copper (space group Fm-3m), palladium as a solute on the (100) face, surface: vicinal (9 -1 1) (no reconstruction), step-edge direction: [011], terrace width: 11.4 Å, coverage: 1 Pd per 7.6 Å of step by RPBE on rescaled PBEsol geometries (remark: the same calculation in r2SCAN+rVV10 missed its lab check) -> binding energy to the step (from its best terrace site to its best step site, positive if it gathers at steps) 0.06 eV, change in the step energy per length (on moving the Pd from the terrace to the step) -8 meV/Å, log10 of the ratio of its best step site's occupancy to its best terrace site's (dilute Boltzmann estimate at 25 °C) 1.0, log10 of the ratio of its best step site's occupancy to its best terrace site's (dilute Boltzmann estimate at 200 °C) 0.6, log10 of the ratio of its best step site's occupancy to its best terrace site's (dilute Boltzmann estimate at 400 °C) 0.4
W (space group Im-3m), solute Al on the (110) surface, unreconstructed, with the step along [1-11], on the vicinal (5 4 -1) surface with terraces 11.6 Å wide, one Al per 8.2 Å of step by DFT-PBEsol (remark: the same calculation in r2SCAN+rVV10 missed its lab check) -> binding energy to the step (from its best terrace site to its best step site, positive if it gathers at steps) 0.21 eV, change in the step energy per length (on moving the Al from the terrace to the step) -25 meV/Å, log10 of the ratio of its best step site's occupancy to its best terrace site's (dilute Boltzmann estimate at 25 °C) 3.5, log10 of the ratio of its best step site's occupancy to its best terrace site's (dilute Boltzmann estimate at 200 °C) 2.2, log10 of the ratio of its best step site's occupancy to its best terrace site's (dilute Boltzmann estimate at 400 °C) 1.5
cobalt (space group Fm-3m), tin as a solute on the (111) face, (332) vicinal, no reconstruction, step B (close-packed, triangular microfacet), 11.3 Å terraces, 1 Sn/7.3 Å of step by DFT-PBEsol (remark: the same calculation in r2SCAN+rVV10 missed its lab check) -> binding energy to the step (from its best terrace site to its best step site, positive if it gathers at steps) 0.39 eV, change in the step energy per length (on moving the Sn from the terrace to the step) -54 meV/Å, log10 of the ratio of its best step site's occupancy to its best terrace site's (dilute Boltzmann estimate at 25 °C) 6.7, log10 of the ratio of its best step site's occupancy to its best terrace site's (dilute Boltzmann estimate at 200 °C) 4.2, log10 of the ratio of its best step site's occupancy to its best terrace site's (dilute Boltzmann estimate at 400 °C) 3.0